Calculated properties

HSE06 hybrid DFT predicts that the (10-10) surface of Zr3Ir2RhGa3 in P-62m (12.4 Å film) has a work function of 4.16 eV.
HSE06 hybrid DFT predicts that the (101) facet of NbPd₂Al₃ in P4/mmm, #123 (11.3 Å film) has a computed band gap of 0.00 eV.
HISS gives the (11-20) surface of RbY2TlS4 in P-6m2 (6.0 Å film) a computed band gap of 3.09 eV.
r²SCAN+rVV10 predicts that the (11-20) surface of HfZrCS in R3m (6.7 Å film) has a surface energy of 2.68 J/m2.
vdW-DF-cx gives a (110)-oriented film of TiRuRhZn (about 8 Å thick, with Pd for the outermost Rh) a computed band gap of 0.00 eV.
DFT-LDA gives the (010) surface of CuGeSiP3 in Cm (7.5 Å film) an ionization energy of 5.30 eV.
PET-OMAD-S (machine-learned potential) predicts that HfZrTi₃N₅ in I4mm, #107 has an elastic constant C44 of 114.2 GPa and a Poisson's ratio (Hill average) of 0.257.
DFT (PBEsol) gives MnFe₁₁Pt₄Pd₂Ni₂ in I4mm, #107 a density of states within about 0.4 eV of the Fermi level of 0.990 states/eV per atom, a spin polarisation near the Fermi level of -24.50 %, a largest spin moment on one atom of 2.944 μB and an energy of mixing from Fe6Pt2PdNi and Mn6Pt2PdNi in the P4mm structure of 8.405 meV/atom.